MS-B86bl gives hexagonal Zr₃Ti₃GeSi₂ (P6̄2m) (remark: doubtful: it includes the strain energy of another functional's geometry) an E_form of -0.79 eV per atom.
HSE06 predicts that tetragonal SrVCoP₂ (I4̄m2) (remark: doubtful: it includes the strain energy of another functional's geometry) has an E_form of -0.89 eV per atom.
LAK gives Ni12Sn3Sb (P4/mmm) (remark: doubtful: it includes the strain energy of another functional's geometry) an E_form of 0.00 eV per atom.
r2SCAN predicts that tetragonal Hf₂WSi₂ (P4/mbm) has an E_form of -0.74 eV per atom.
HSE06 gives La3PdSn3Ge2 (P-62m) (remark: doubtful: it includes the strain energy of another functional's geometry) an E_form of -0.85 eV per atom.
PET-OMat-S (machine-learned potential) gives monoclinic Y₆P₂As₃Sb (C2/m) an E_form of -1.50 eV per atom.
PBEsol+D3(BJ) predicts that Mg4In4Sn (I4/mmm) (remark: doubtful: it includes the strain energy of another functional's geometry) has an E_form of -0.10 eV per atom.
rSCAN gives rhombohedral ZnAl₄As₄Se (R3m) (remark: doubtful: it includes the strain energy of another functional's geometry) an E_form of -0.68 eV per atom.